Q: What does vdW-DF-cx give for a neutral Sn-on-S antisite defect (site 3 of 7) in orthorhombic Pb4Sn3S7 [Imm2] (pure-element reservoirs, 28-atom supercell) (remark: doubtful: it includes the strain energy of another functional's geometry)?
A: The formation energy is 2.94 eV.

Task: estimate the r²SCAN+D3(BJ) result for orthorhombic Ta2MoWS8 [Pmm2].
Answer: volume 18.7 Å³ per atom